1T-TiTe2 in P-3m1 by optB86b-vdW => density 6.34 g/cm³, energy relative to the most stable decomposition products -28 meV per atom, electronic DOS g(EF) 0.50 per eV per atom [expt.: density 6.28 g/cm³]
NbTi3C in C2/m by DFT (r2SCAN) => density 5.53 g/cm³, energy relative to the most stable decomposition products 98 meV per atom, cohesive energy of the solid 5.97 eV per atom, electronic DOS g(EF) 0.82 per eV per atom
IrGeAs in Pmn2_1 by r2SCAN+rVV10 => density 11.13 g/cm³, energy relative to the most stable decomposition products 2 meV per atom, cohesive energy of the solid 5.32 eV per atom
La4GeTe3 in Pm-3m by r2SCAN+rVV10 => density 6.36 g/cm³, energy relative to the most stable decomposition products 45 meV per atom, cohesive energy of the solid 5.23 eV per atom, electronic DOS g(EF) 0.43 per eV per atom
SrAl9ZrO18B in P6_3 by DFT (r2SCAN) => density 4.25 g/cm³, energy relative to the most stable decomposition products -2 meV per atom, cohesive energy of the solid 6.56 eV per atom
AlPd5P in P4/mmm by DFT (r2SCAN) => density 9.55 g/cm³, energy relative to the most stable decomposition products -31 meV per atom, cohesive energy of the solid 4.60 eV per atom, electronic DOS g(EF) 0.13 per eV per atom
Bi2ZnCa in P4/nmm by DFT (r2SCAN) => density 7.83 g/cm³, energy relative to the most stable decomposition products 47 meV per atom, cohesive energy of the solid 2.49 eV per atom, electronic DOS g(EF) 0.20 per eV per atom
gallium vanadate in I-4 by r2SCAN+rVV10 => density 2.84 g/cm³, energy relative to the most stable decomposition products 89 meV per atom, cohesive energy of the solid 5.48 eV per atom
orthorhombic PdS2 in Pbca by r2SCAN+rVV10 => density 4.95 g/cm³, energy relative to the most stable decomposition products -31 meV per atom, cohesive energy of the solid 3.86 eV per atom [expt.: density 4.75 g/cm³]
trinickel silicide in Pm-3n by DFT (r2SCAN) => density 7.95 g/cm³, energy relative to the most stable decomposition products 184 meV per atom, cohesive energy of the solid 4.91 eV per atom, electronic DOS g(EF) 0.79 per eV per atom [expt.: Ni3Si (Pm-3m): density 7.87 g/cm³]
vanadium antimonate in Pnna by r2SCAN+rVV10 => density 5.34 g/cm³, energy relative to the most stable decomposition products 33 meV per atom, cohesive energy of the solid 5.30 eV per atom [expt.: VSbO4 (P42/mnm): density 5980 kg/m³]
In3Pd2 in P-3m1 by r2SCAN+rVV10 => density 9.41 g/cm³, energy relative to the most stable decomposition products -37 meV per atom, cohesive energy of the solid 3.92 eV per atom, electronic DOS g(EF) 0.26 per eV per atom
HgMg3Te4 in P-43m by DFT (r2SCAN) => density 4.77 g/cm³, energy relative to the most stable decomposition products 9 meV per atom, cohesive energy of the solid 2.67 eV per atom
Y2Ge5 in Pmmn by DFT (r2SCAN) => density 6.10 g/cm³, energy relative to the most stable decomposition products 38 meV per atom, cohesive energy of the solid 4.50 eV per atom, electronic DOS g(EF) 0.33 per eV per atom
InHg2Pd5 in I4/mmm by DFT (r2SCAN) => density 13.00 g/cm³, energy relative to the most stable decomposition products 11 meV per atom, cohesive energy of the solid 3.33 eV per atom, electronic DOS g(EF) 0.34 per eV per atom
Cu3SiTe4 in I-42m by r2SCAN+rVV10 => density 5.99 g/cm³, energy relative to the most stable decomposition products -9 meV per atom, cohesive energy of the solid 3.52 eV per atom, electronic DOS g(EF) 0.48 per eV per atom
MnY2S4 in Cmc2_1 by DFT (r2SCAN) => density 3.97 g/cm³, energy relative to the most stable decomposition products 37 meV per atom, cohesive energy of the solid 5.33 eV per atom [expt.: density 3.94 g/cm³ (MnY2S4 type)]
Ca2TeSe in R3m by r2SCAN+rVV10 => density 3.05 g/cm³, energy relative to the most stable decomposition products 355 meV per atom, cohesive energy of the solid 4.19 eV per atom
Zn5Ag5Sr2 in Pmmm by DFT (r2SCAN) => density 7.24 g/cm³, energy relative to the most stable decomposition products 17 meV per atom, cohesive energy of the solid 2.32 eV per atom, electronic DOS g(EF) 0.39 per eV per atom
LaIr2Ge2 in P4/nmm by DFT (r2SCAN) => density 11.87 g/cm³, energy relative to the most stable decomposition products -62 meV per atom, cohesive energy of the solid 6.06 eV per atom, electronic DOS g(EF) 0.52 per eV per atom
Co7Ge in Pmm2 by DFT (r2SCAN) => density 9.15 g/cm³, energy relative to the most stable decomposition products 54 meV per atom, cohesive energy of the solid 4.59 eV per atom, electronic DOS g(EF) 0.66 per eV per atom
Sr2Si5N8 in Pmn2_1 by r2SCAN+rVV10 => density 3.93 g/cm³, energy relative to the most stable decomposition products -52 meV per atom, cohesive energy of the solid 5.88 eV per atom
FeCaTeO6 in C2 by DFT (r2SCAN) => density 4.68 g/cm³, energy relative to the most stable decomposition products -6 meV per atom, cohesive energy of the solid 4.68 eV per atom
VTi5C6 in C2/m by DFT (r2SCAN) => density 5.07 g/cm³, energy relative to the most stable decomposition products 6 meV per atom, cohesive energy of the solid 7.06 eV per atom, electronic DOS g(EF) 0.22 per eV per atom
Re2C in R3m by DFT (r2SCAN) => density 18.38 g/cm³, energy relative to the most stable decomposition products 135 meV per atom, cohesive energy of the solid 7.52 eV per atom, electronic DOS g(EF) 0.35 per eV per atom
BeHCl in Cmc2_1 by rev-vdW-DF2 => density 1.76 g/cm³, energy relative to the most stable decomposition products 1 meV per atom
PrNdSb in I4/mmm by rev-vdW-DF2 => density 7.34 g/cm³, energy relative to the most stable decomposition products 6 meV per atom, electronic DOS g(EF) 1.28 per eV per atom
UMg3N4 in Cmmm by DFT (r2SCAN) => density 6.56 g/cm³, energy relative to the most stable decomposition products 65 meV per atom, cohesive energy of the solid 4.97 eV per atom
AlWO4 in C2/m by r2SCAN+U => density 7.67 g/cm³, energy relative to the most stable decomposition products -18 meV per atom [expt.: density 7.69 g/cm³ (single crystal)]
Ruddlesden–Popper Mn2Ca3O7 in Cmc2_1 by r2SCAN+U => density 4.28 g/cm³, energy relative to the most stable decomposition products 5 meV per atom
TcFe5 in P4/mmm by DFT (r2SCAN) => density 8.62 g/cm³, energy relative to the most stable decomposition products 18 meV per atom, cohesive energy of the solid 4.91 eV per atom, electronic DOS g(EF) 0.60 per eV per atom
dicalcium cuprate in Immm by r2SCAN+U => density 4.27 g/cm³, energy relative to the most stable decomposition products -4 meV per atom [expt.: density 4.28 g/cm³ (single crystal, directly measured density)]